non-crystalline In-Ga oxide of metal composition In:Ga = 1:5, 20 non-hydroxyl O atoms (those within 4 Å of the defect) at an O vacancy holding two H (charge +2; as one H on metal and a hydroxyl; the missing O was bonded to 1 In and 2 Ga; nearest metals Ga at 1.8 Å, Ga at 1.9 Å, In at 2.5 Å, Ga at 3.2 Å and Ga at 3.6 Å)
functional: DFT (r2SCAN)
remark: not checked against measurements; a learned potential made the glass; without the cell's charged background, about 0.2 eV higher per unit of positive charge
mean initial-state O 1s binding-energy shift (relative to the same atoms without the defect): 0.30 eV